DFT results

Niobium incorporated on the tellurium sublattice in Sc₂MnTeO₈ (Cmmm) (substituted fraction x = 1/4) was studied in PBEsol, where its total magnetization of the cell equals 11 μ_B and its largest atomic spin magnetic moment equals 2.415 μ_B.